* Ru2Pt in I4/mmm: r2SCAN basal-plane ρe-ph at 300 K 6.769 uOhm cm, phonon-limited electrical resistivity ρc at 300 K 13.34 uOhm cm, λep 0.409, mean free path of electrons at 300 K 7.636 nm
* monoclinic Ca2Ti2SnO8 in C2/m: G0W0+BSE lowest direct exciton binding energy 1.121 eV, energy of the first bright exciton 4.442 eV, 589 nm refractive index with excitonic contributions included 2.068
* monoclinic YLu2F3Br6 in C2/m: DD-r2SCANH theoretical E_gap 6.50 eV
* monoclinic Bi2Ge2O7 in C2/m: MACE-MPA-0 (machine-learned potential) formation energy from the elements -1.66 eV per atom
* rhombohedral V2IrC in R3m, [11-20] axis strained uniaxially by +0.5%: PET-OMat-S (machine-learned potential) lowest zone-centre optic mode frequency (negative when imaginary) 120.5 1/cm
* hexagonal Pt in P63/mmc: EAM (force field) structural energy difference ΔE relative to the fcc phase 7.80 meV per atom
* Li2GeSe3 in Imm2, +2% biaxial strain in the (001) plane, other dimensions held: PBEsol lowest zone-centre optic mode frequency (negative when imaginary) 45.92 1/cm
* trigonal LaTiBiO6 in P312: HSE06 lowest zone-centre optic mode frequency (negative when imaginary) 81.51 1/cm
* TiSn3S8 in R-3m: r2SCAN (remark: doubtful) hole conductivity effective mass (directional harmonic mean) 0.993 m₀
* tetragonal HfAu in P4/nmm, lattice fixed to that of TaAu: PBEsol (remark: without LO-TO splitting) highest-frequency Γ mode without LO–TO splitting 175 1/cm
* Na2InBiIBr5 in P1: PBEsol mean atomic volume 34.5 Å^3/atom
* Hf5Pd3 in P4/mmm: PBEsol D(E) averaged from about 0.2 eV below to about 0.2 eV above EF 0.798 states/eV per atom, G_VRH 50.99 GPa, Young's modulus E in the Hill approximation 137.1 GPa, C11 204.9 GPa, C12 102.3 GPa, C13 131.7 GPa
* B20 MnGe, at a pressure of 15 GPa: PBEsol mean atomic volume 11.6 Å^3/atom
* cubic BaPdF6 in Fm-3m: WC theoretical E_gap 2.11 eV
* rhombohedral In2Ga2As3P in R3m: r2SCAN formation energy from the elements -0.24 eV per atom
* tetragonal CaTaO3 in P4/mbm: N12 formation energy from the elements -2.76 eV per atom